DFT results

monoclinic hafnium(IV) oxide, Ca–Sc defect pair ($\mathrm{Ca_{Hf}}$–$\mathrm{Sc_{Hf}}$) by HSE (remark: the host may rearrange around Ca_Hf–Sc_Hf(0); the host may rearrange around Ca_Hf(0)) -> binding energy of the complex (energy released on pairing) for neutral defects 0.84 eV
beta-trisilicon tetranitride, B–Mg defect pair ($\mathrm{B_{Si}}$–$\mathrm{Mg_{Si}}$) by HSE (remark: the host may rearrange around B_Si–Mg_Si(+1)) -> binding energy of the complex (energy released on pairing) for Fermi energy at the valence band edge 1.13 eV
4H-SiC (P63mc), C on Si's site next to interstitial O by HSE (remark: C_Si–O_i can rearrange into a lower defect) -> binding energy of the complex (energy released on pairing) for Fermi energy at mid-gap 1.03 eV, binding energy of the complex (energy released on pairing) for Fermi energy at the conduction band edge -0.27 eV, binding energy of the complex (energy released on pairing) for neutral defects 1.03 eV
α-quartz silicon(IV) oxide (No. 154), F–F defect pair ($\mathrm{F_{O}}$–$\mathrm{F_{O}}$) by HSE -> binding energy of the complex (energy released on pairing) for Fermi energy at the valence band edge -0.59 eV, binding energy of the complex (energy released on pairing) for Fermi energy at mid-gap 0.45 eV, binding energy of the complex (energy released on pairing) for Fermi energy at the conduction band edge -0.82 eV